AuInTe2 [P-4m2] was studied in r2SCAN+rVV10, where its Au–Te nearest-neighbor distance equals 2.72 Å and its In–Te nearest-neighbor distance equals 2.83 Å.
Within r²SCAN, CaLa2NpN4 [Fmm2] is found to have a Np–N nearest-neighbor distance of 2.27 Å, a Ca–N nearest-neighbor distance of 2.52 Å and a La–N nearest-neighbor distance of 2.58 Å.
Li3Y3TiTe8 [R-3m] was studied in r2SCAN+rVV10, where its Ti–Te nearest-neighbor distance equals 2.85 Å, its Li–Te nearest-neighbor distance equals 2.98 Å and its Y–Te nearest-neighbor distance equals 3.05 Å.
Within r²SCAN, TiAgAu2 [P4/mmm] is found to have a Ti–Au nearest-neighbor distance of 2.80 Å and an Ag–Au nearest-neighbor distance of 2.92 Å.
NbCuSn [Pnma] was studied in r²SCAN, where its Cu–Sn nearest-neighbor distance equals 2.49 Å and its Nb–Cu nearest-neighbor distance equals 2.79 Å.
Within r2SCAN+rVV10, Sr2I3Br [C2/m] is found to have a Sr–Br nearest-neighbor distance of 3.12 Å and a Sr–I nearest-neighbor distance of 3.28 Å.
V3CrC [C2/m] was studied in r²SCAN, where its V–C nearest-neighbor distance equals 1.96 Å and its V–Cr nearest-neighbor distance equals 2.43 Å.
Within r2SCAN+rVV10, C18H16CoN14O2 [P-1] is found to have an O–H nearest-neighbor distance of 0.97 Å, a C–H nearest-neighbor distance of 1.08 Å, a C–N nearest-neighbor distance of 1.17 Å and a Co–N nearest-neighbor distance of 2.05 Å.
Within r²SCAN, Ca2AuN [R-3m] is found to have a Ca–N nearest-neighbor distance of 2.43 Å and a Ca–Au nearest-neighbor distance of 3.11 Å.
Within r2SCAN+rVV10, CsBr2Cl6 [C2/c] is found to have a nearest-neighbour Cl–Cl distance of 2.04 Å, a Br–Cl nearest-neighbor distance of 2.32 Å and a Cs–Cl nearest-neighbor distance of 3.53 Å.
Mg2Ir2Ge [Immm] was studied in r²SCAN, where its Ir–Ge nearest-neighbor distance equals 2.43 Å and its Mg–Ir nearest-neighbor distance equals 2.81 Å.
Within r2SCAN+U, CsGaNpBr6 [P312] is found to have a Np–Br nearest-neighbor distance of 2.78 Å, a Ga–Br nearest-neighbor distance of 3.08 Å and a Cs–Br nearest-neighbor distance of 3.65 Å.
SrAuIn3 [I4mm] was studied in r²SCAN, where its Au–In nearest-neighbor distance equals 2.69 Å and its Sr–Au nearest-neighbor distance equals 3.51 Å.
Sc2Pt4GaSi3 [P-4m2] was studied in r²SCAN, where its Pt–Si nearest-neighbor distance equals 2.29 Å, its Pt–Ga nearest-neighbor distance equals 2.49 Å and its Sc–Si nearest-neighbor distance equals 2.99 Å.
SrAgIrF6 [P-31c] was studied in r²SCAN, where its Ir–F nearest-neighbor distance equals 2.01 Å, its Ag–F nearest-neighbor distance equals 2.44 Å and its Sr–F nearest-neighbor distance equals 2.49 Å.
Within r²SCAN, Pd2Bi [I4/mmm] is found to have a Pd–Bi nearest-neighbor distance of 2.82 Å.
Within r²SCAN, MgMn2Se3 [Immm] is found to have a Mn–Se nearest-neighbor distance of 2.71 Å and a Mg–Se nearest-neighbor distance of 2.72 Å.
TlYCrBr6 [C2] was studied in r2SCAN+U+rVV10, where its Cr–Br nearest-neighbor distance equals 2.56 Å, its Y–Br nearest-neighbor distance equals 2.74 Å and its Tl–Br nearest-neighbor distance equals 3.21 Å.
Within r2SCAN+rVV10, CsBCl4 [P42/nmc] is found to have a B–Cl nearest-neighbor distance of 1.86 Å and a Cs–Cl nearest-neighbor distance of 3.57 Å.
AgV4Se8 [F-43m] was studied in r²SCAN, where its V–Se nearest-neighbor distance equals 2.47 Å and its Ag–Se nearest-neighbor distance equals 2.52 Å.
Within r2SCAN+rVV10, Rb4PdP2Se8 [P-1] is found to have a P–Se nearest-neighbor distance of 2.17 Å, a Pd–Se nearest-neighbor distance of 2.46 Å and a Rb–Se nearest-neighbor distance of 3.36 Å.
Within r²SCAN, Ta6CrAl [Pm-3] is found to have a nearest-neighbour Ta–Ta distance of 2.55 Å, a Ta–Cr nearest-neighbor distance of 2.88 Å and a Ta–Al nearest-neighbor distance of 2.89 Å.
Within r²SCAN, Ba8PtAg2In [P2/m] is found to have a Ba–Pt nearest-neighbor distance of 3.12 Å, a Ba–Ag nearest-neighbor distance of 3.38 Å and a Ba–In nearest-neighbor distance of 3.45 Å.
Within r²SCAN, La2PdCu3Sb4 [P-4m2] is found to have a Cu–Sb nearest-neighbor distance of 2.51 Å, a Pd–Sb nearest-neighbor distance of 2.69 Å and a La–Pd nearest-neighbor distance of 3.39 Å.
Cu5Zn3 [Cmmm] was studied in r²SCAN, where its Cu–Zn nearest-neighbor distance equals 2.53 Å and its nearest-neighbour Cu–Cu distance equals 2.56 Å.
Within r²SCAN, NaIr4P12 [Im-3] is found to have a nearest-neighbour P–P distance of 2.26 Å, an Ir–P nearest-neighbor distance of 2.37 Å and a Na–P nearest-neighbor distance of 3.08 Å.
Sr(N3)Br [P21/m] was studied in r²SCAN, where its nearest-neighbour N–N distance equals 1.16 Å, its Sr–N nearest-neighbor distance equals 2.80 Å and its Sr–Br nearest-neighbor distance equals 3.11 Å.
C16H16Br2O4S2 [C2/c] was studied in r2SCAN+rVV10, where its C–H nearest-neighbor distance equals 1.08 Å, its nearest-neighbour C–C distance equals 1.37 Å, its C–O nearest-neighbor distance equals 1.41 Å, its C–S nearest-neighbor distance equals 1.72 Å and its C–Br nearest-neighbor distance equals 1.87 Å.
Within r²SCAN, TiPd6Cu [P4/mmm] is found to have a Pd–Cu nearest-neighbor distance of 2.73 Å, a nearest-neighbour Pd–Pd distance of 2.73 Å and a Ti–Pd nearest-neighbor distance of 2.73 Å.
TmScO2Se [P21/m] was studied in r²SCAN, where its Sc–O nearest-neighbor distance equals 2.04 Å, its Tm–O nearest-neighbor distance equals 2.18 Å and its Sc–Se nearest-neighbor distance equals 2.75 Å.
Sr2PbF8 [Cm] was studied in r²SCAN, where its Pb–F nearest-neighbor distance equals 2.07 Å and its Sr–F nearest-neighbor distance equals 2.49 Å.
Ca5MnN5 [Pbcm] was studied in r²SCAN, where its Mn–N nearest-neighbor distance equals 1.76 Å and its Ca–N nearest-neighbor distance equals 2.35 Å.